Compound; Space group; Case; Theory; Result
Ag₂ZnSiO₄; Pc, no. 7; under biaxial strain of +3% in the (001) plane; HSE06; calculated band gap 2.20 eV
GeC; R3m, no. 160; fixed SiC cell; PBEsol; "lowest optical phonon at the zone centre (negative if imaginary) 77.81 cm⁻¹; mean electronic relative permittivity 7.350; long-wavelength refractive index (mean over directions) 2.711; birefringence (extraordinary less ordinary index) 0.030"